DFT results

4H-silicon carbide, O interstitial defect, 4H polytype, charge +1, spin 1/2, about Cs symmetry, nucleus: C with 4 Si at 1.86 to 1.93 Å, 3.07 Å from the atom with the most spin, mean of 2 alike by HSE -> isotropic HFCC for ¹³C 7.15 MHz, dipolar ¹³C hyperfine coupling constant T (A∥ = a_iso + 2T) 1.83 MHz, Voronoi spin population of the atom 0.015 electrons, site-projected net spin of s character (PAW sphere) 0.001 electrons, l = 1 component of the spin population in the atom's PAW sphere 0.007 electrons
C (Fd-3m), Cl on C's site, charge -2, spin 1/2, about Cs symmetry, nucleus: C with 4 C at 1.48 to 1.56 Å, 1.48 Å from the atom with the most spin, mean of 2 alike by PBEsol on HSE06 geometries -> isotropic HFCC for ¹³C -13.7 MHz, dipolar ¹³C hyperfine coupling constant T (A∥ = a_iso + 2T) 0.88 MHz, Voronoi spin population of the atom 0.005 electrons